Simulation summary

| formula | symmetry | case | functional | calculated smallest direct gap [eV] | expt. |
|---|---|---|---|---|---|
| VTaO5 | P-1 | - | hybrid DFT (HSE06) | 3.243 | - |
| silicon carbide (SiC) | Imm2 | - | GW (G₀W₀@r2SCAN) | 2.534 | SiC (3C, F-43m): smallest direct gap = 6.0 eV (298 K) |
| ordered Cd0.4Hg0.6S0.2Te0.8 | Cm | ε_[010] = -2.4%, uniaxial | mBJ | 0.386 | - |
| ZnPb5S5Te | Cm | - | r2SCAN0 | 2.409 | - |